Computed values

We ran revPBE on a nanosheet of HfSnSeS3 (+1.6% uniaxial strain in its plane, at right angles to a shortest lattice vector, other dimensions held) and found that its conduction-band effective mass is 0.36 m₀.
When ordered Sn0.25Ge0.75Se0.5S0.5 (Pm) is calculated with GLLB-SC, the conduction-band effective mass is 0.25 m₀.
When Bi3SbSeTe5 (Pm) (-0.8% uniaxial strain along [100]) is calculated with PBE+D3(BJ) (remark: doubtful: the gap is so narrow that the bands may be inverted), the conduction-band effective mass is 0.13 m₀.
We ran rev-vdW-DF2 on ordered GeS0.25Se0.75 (Pm) (-1% biaxial strain in the (001) plane) and found that its conduction-band effective mass is 0.24 m₀.
We ran r2SCAN on ordered Hf0.5Zr0.5O2 (Pc) (-1.6% biaxial strain in the (001) plane) and found that its conduction-band effective mass is 1.69 m₀.
When ordered CuIn0.5Ga0.5O2 (P-3m1) (-2% uniaxial strain along [0001]) is calculated with PBEsol, the conduction-band effective mass is 0.50 m₀.
We ran PBE+D3 on a sheet of Bi3SbS3Te3 and found that its conduction-band effective mass is 0.12 m₀.
We ran PBEsol on La3NbO7 (Cmcm) (remark: doubtful) and found that its conduction-band effective mass is 1.44 m₀.
We ran PBE on GaBAsSb (R3m) (remark: doubtful) and found that its conduction-band effective mass is 0.32 m₀.
When ordered Si0.5Ge0.5 (Imm2) is calculated with vdW-DF2, the conduction-band effective mass is 0.25 m₀.
When ordered Hg0.4Zn0.6S0.8Se0.2 (Imm2) (+1.5% shear strain between [100] and [010]) is calculated with PBE, the conduction-band effective mass is 0.06 m₀.
When InBN2 (R3m) is calculated with optB88-vdW, the conduction-band effective mass is 0.16 m₀.
We ran PBEsol+D3(BJ) on PbSi2C3 (Imm2) and found that its conduction-band effective mass is 0.28 m₀.
We ran WC on ordered Mg0.25Zn0.75O (P3m1) and found that its conduction-band effective mass is 0.21 m₀.
When Rb2PtS2 (Immm) (-3.6% uniaxial strain along [100], other dimensions held) is calculated with PBE, the conduction-band effective mass is 0.70 m₀.
When ordered In0.4Al0.6N (R3m) (-1% biaxial strain in the (0001) plane) is calculated with PBEsol, the conduction-band effective mass is 0.17 m₀.
We ran PBEsol on ordered Sr0.5Ca1.5ZnN2 (Amm2) (-0.75% biaxial strain in the (001) plane) and found that its conduction-band effective mass is 1.26 m₀.
We ran PBE on Na6PbO5 (I4mm) and found that its conduction-band effective mass is 0.32 m₀.
When GeSi2N4 (P21/m) is calculated with PBE, the conduction-band effective mass is 0.42 m₀.
When ZnSiN2 (R-3m) (+3.6% shear strain between [0001] and [11-20]) is calculated with GLLB-SC, the conduction-band effective mass is 0.41 m₀.
We ran r2SCAN on a nanosheet of Cu2WS4 and found that its conduction-band effective mass is 1.32 m₀.
We ran PBE on delafossite AgTaN2 (+2% biaxial strain in the (0001) plane, other dimensions held) and found that its conduction-band effective mass is 0.37 m₀.
When Y3Sc2Ga3N8 (Cm) (on the lattice of Y3Sc2In3N8) is calculated with LDA, the conduction-band effective mass is 0.49 m₀.
When LaSb5O12 (R-3m) (+1.5% biaxial strain in the (0001) plane, other dimensions held) is calculated with LDA, the conduction-band effective mass is 1.27 m₀.